First-principles data

Task: estimate the r2SCAN meta-GGA result for Se in place of Ge or Si at the interface of CoSi2(001) on Si0.5Ge0.5(001) (1.62×10¹⁴ per cm²) (remark: a lone dopant may differ; an idealized interface; this method failed its lab check).
Answer: electron barrier 0.48 eV and hole barrier 0.12 eV